Calculated properties

RuO2 (P42/mnm, #136), diffusion of interstitial B, transition state (highest barrier) for 3D diffusion, B surrounded by 4 O, host Ru off its lattice positions by r²SCAN (remark: run without spin, though r2SCAN would give the crystal moments) -> closest B-O contact 1.44 Å, B offset from the closest perfect-lattice Ru position (a vacancy) 0.77 Å, B hop length 1.16 Å